Simulation summary

rubidium lead trichloride (RbPbCl3) (Pnma)
functional: r2SCAN+rVV10
density: 4.39 g/cm³
energy above competing phases: 18 meV/atom
cohesive energy: 3.37 eV/atom

LiCu2Sn (P63/mmc)
functional: r2SCAN
density: 7.00 g/cm³
energy above competing phases: 15 meV/atom
cohesive energy: 3.34 eV/atom
states at Fermi level: 0.21 per eV per atom

TlScS2 (P63/mmc)
functional: r2SCAN
density: 5.61 g/cm³
energy above competing phases: -21 meV/atom
cohesive energy: 4.59 eV/atom

Co2PS3 (P21)
functional: r2SCAN
density: 4.99 g/cm³
energy above competing phases: 36 meV/atom
cohesive energy: 4.12 eV/atom
states at Fermi level: 0.22 per eV per atom